linear response in r2SCAN predicts that hexagonal Ti<sub>3</sub>Ru<sub>3</sub>AsP<sub>2</sub> in P-6 has an electron-phonon coupling λ of 1.27.
r2SCAN+U predicts that monoclinic CaYNbVO<sub>6</sub> in Pc has a bulk modulus of 165 GPa.
HSE predicts that triclinic Pb<sub>7</sub>Bi<sub>4</sub>Te<sub>13</sub> in P-1 has a theoretical band gap of 1.01 eV.
r2SCAN+rVV10 predicts that tetragonal CdBe<sub>4</sub>Te<sub>5</sub> in P-4m2 has a formation energy of -0.44 eV/atom.
r²SCAN predicts that trigonal Mg<sub>4</sub>Ti<sub>2</sub>O<sub>3</sub>N<sub>3</sub> in P-3m1 has a ratio of the second-greatest to the greatest of the three principal plasma energies of 1, a share of sunlight that a flat surface absorbs of 71 %, a transmittance of daylight through a film 200 nm thick of 3 %, a plasmonic quality −ε1/ε2 at 555 nm of 0.00, a reflectance at 555 nm of 19 % and a contrast of the reflectance between polarisations at 555 nm of 12 points.
r2SCAN+U predicts that CaCu2O2 in I41/amd has a shear modulus of 33 GPa and a Young's modulus of 90 GPa.
MPB, on r2SCAN with the gap of HSE06 predicts that tetragonal BaSrTi<sub>2</sub>O<sub>6</sub> in P4/mmm has a shortest wavelength at which a waveguide's dispersion is anomalous of 701 nm.
r2SCAN+rVV10 predicts that trigonal PbBi<sub>3</sub> in P-3m1 has a shear modulus of 18 GPa and a Young's modulus of 47 GPa.
phonons alone in r2SCAN, at 300 K gives tetragonal Zr<sub>6</sub>N<sub>5</sub> in P4/mmm a mean free path of electrons at 300 K in r2SCAN of 2.9 nm.
r²SCAN predicts that orthorhombic CuSbTeS in Pnma has a theoretical Kane energy of the transition across the least direct gap of 0.42 eV.
r²SCAN gives VN in P63/mmc a shear modulus of 231 GPa and a Young's modulus of 567 GPa. Experiment gives VN (NaCl type, Fm-3m) a shear modulus of 142 GPa. Experiment gives VN (cubic, Fm-3m) a Young's modulus of 380 GPa (298 K).
optB86b-vdW gives rhombohedral PbCN<sub>2</sub> in R-3m a density of 5.93 g/cm³ and an energy above competing phases of 115 meV/atom. Measurements on PbCN2 (Pnma) find a density of 6.8 g/cm³.
r2SCAN+rVV10 gives trigonal LiBa<sub>2</sub>InTe<sub>3</sub> in P3m1 a net magnetic moment of 0.00 μB/atom.
HSE predicts that rhombohedral ScInSe<sub>3</sub> in R3m has a net magnetic moment of 0.00 μB/atom.
r2SCAN+rVV10, for the best-conducting or the mean polarisation predicts that trigonal CaIn<sub>2</sub>Se<sub>3</sub> in P-3m1 (remark: above a zero of ε1 at 0.24 eV that is too damped to count) has an energy of the lowest plasmon for the best-conducting or the mean polarisation of 1.49 eV.
r²SCAN predicts that tetragonal ZnSi<sub>5</sub>As<sub>2</sub> in P-4m2 (temperature: 300) has a lattice thermal conductivity along c at 300 K by the Boltzmann equation in r2SCAN of 14.64 W/(m K) and a rise in the lattice thermal conductivity in r2SCAN at 300 K with one isotope of each element of 4.0 %.
HSE predicts that pyrochlore Lu<sub>2</sub>Pt<sub>2</sub>O<sub>7</sub> has a net magnetic moment of 0.00 μB/atom.
r²SCAN gives orthorhombic Tm<sub>2</sub>BeB<sub>3</sub>C<sub>2</sub> in Pmc2<sub>1</sub> (remark: 4f moments left out) a net magnetic moment of 0.00 μB/atom.
r2SCAN+rVV10 gives cubic MoFeSi in F-43m a volume of 13.8 Å³/atom.
r²SCAN gives orthorhombic V<sub>2</sub>C in Pbcn a shear modulus of 125 GPa and a Young's modulus of 323 GPa.
Boltzmann equation in PET-MAD, on a structure that the potential relaxed and DFT didn't predicts that monoclinic Cu<sub>2</sub>Ta<sub>4</sub>O<sub>11</sub> in C2/c (temperature: 300) has a lattice thermal conductivity in its best direction at 300 K by the Boltzmann equation in a learned potential of 2.18 W/(m K), a lattice thermal conductivity in its worst direction at 300 K by the Boltzmann equation in a learned potential of 1.37 W/(m K), a ratio of the best direction's lattice thermal conductivity to the worst's at 300 K by the Boltzmann equation in a learned potential of 1.59, a mean lattice thermal conductivity with one isotope of each element at 300 K by the Boltzmann equation in a learned potential of 1.68 W/(m K), a mean width of the phonons, as a share of their frequency, at 300 K by the Boltzmann equation in a learned potential of 5.40 % and a share of the lattice thermal conductivity that is tunnelling between modes at 300 K by the Boltzmann equation in a learned potential of 43.09 %.
r²SCAN gives NbGa2Al in I4/mmm a shear modulus of 105 GPa and a Young's modulus of 250 GPa.
r2SCAN+U gives orthorhombic MgF<sub>2</sub> in Pnma a net magnetic moment of 0.00 μB/atom.
HSE predicts that orthorhombic ZrNbO<sub>3</sub>N in Pca2<sub>1</sub> has a net magnetic moment of 0.00 μB/atom.